DFT results

MgAg2SnTe4 (magnesium silver tin telluride) (space group No. 121); SevenNet-l3i5 (machine-learned potential); formation energy -0.34 eV per atom
PbSnSSe (space group No. 10); r²SCAN-L; formation energy -0.54 eV per atom
ScPdCuGe2 (space group I-4m2); DFT (LDA); formation energy -0.58 eV per atom
Co-Ag-Ni compound Co3Ag2Ni3 (space group No. 156); DFT (r2SCAN); formation energy 0.18 eV per atom
Ti2W3C5 (space group Amm2); r²SCAN+D3(BJ); formation energy -0.18 eV per atom
Nb2PtAl3 (space group P3m1); r²SCAN-L; formation energy -0.25 eV per atom
Na2MgHgF6 (space group R3); optB86b-vdW (remark: doubtful: it includes the strain energy of another functional's geometry); formation energy -2.69 eV per atom
Cu2PbGe3As6 (space group P1); DFT (r2SCAN); formation energy -0.03 eV per atom
BaCa8As6 (barium calcium arsenide) (space group No. 148); DFT (r2SCAN); formation energy -1.37 eV per atom
Sc2S3 (scandium sulfide) (space group No. 15); PET-OMAD-S (machine-learned potential); formation energy -1.96 eV per atom; vs experiment: Sc2S3 (Fddd): formation enthalpy -1171.5 kJ/mol, or -2.4284 eV/atom (298 K)
Mg3O2Se (space group No. 9); hybrid DFT (HSE06); formation energy -2.13 eV per atom
CdHgZn2Te4 (cadmium mercury zinc telluride) (space group No. 111); vdW-DF-cx; formation energy -0.25 eV per atom
Ba3P2O2S6 (space group No. 164); WC (remark: doubtful: it includes the strain energy of another functional's geometry); formation energy -1.68 eV per atom
Cs2SeF4Cl2 (space group No. 87); DFT (PBEsol); formation energy -1.96 eV per atom
NbVN2 (space group P-6); DFT (PBEsol); formation energy -1.29 eV per atom
NaLiPdF6 (sodium lithium palladium fluoride) (space group No. 149); SevenNet-0 (machine-learned potential); formation energy -2.03 eV per atom
Ag3Co3Se5S (space group No. 8); DFT (PBEsol); formation energy -0.22 eV per atom
Ni-Ag compound Ni5Ag (space group No. 123); DFT (r2SCAN); formation energy 0.14 eV per atom
TaNbAgCl12 (tantalum niobium silver chloride) (space group No. 1); r²SCAN+D3(BJ)-ATM; formation energy -1.36 eV per atom
Li2H4O2BrI (space group No. 25); DFT (PBEsol); formation energy -1.30 eV per atom
YAlN2 (yttrium aluminum nitride) (space group No. 156); DFT (PBEsol); formation energy -1.33 eV per atom
BaCaPd2O6 (space group Amm2); DFT (LDA); formation energy -1.81 eV per atom
Sr4Br3Cl5 (space group No. 6); PET-OMAD-S+D3(BJ) (machine-learned potential); formation energy -2.56 eV per atom
HgZnS2 (mercury zinc sulfide) (space group No. 156); DFT (LDA); formation energy -0.56 eV per atom
Ag2TlPBr6 (space group No. 148); AM05; formation energy -0.41 eV per atom
La-Sc-Ni compound LaSc2Ni (space group No. 123); PET-OMat-S (machine-learned potential); formation energy -0.18 eV per atom
W3Si5Ge (space group No. 5); DFT (r2SCAN); formation energy -0.15 eV per atom
Mn4Fe2Si3Ge3 (space group No. 44); hybrid DFT (HSE06) (remark: doubtful); formation energy 0.11 eV per atom
NbNiCo4 (space group F-43m); hybrid DFT (HSE06) (remark: doubtful); formation energy -0.02 eV per atom
Nb-Ni compound NbNi (space group No. 123); mBEEF; formation energy -0.16 eV per atom; vs experiment: NbNi (phase not stated): formation enthalpy -45.2 kJ/mol
Cd2SiGePAs3 (space group P1); DFT (PBEsol); formation energy -0.09 eV per atom
Sc2Pt3Al (space group R-3m); DFT (r2SCAN); formation energy -1.23 eV per atom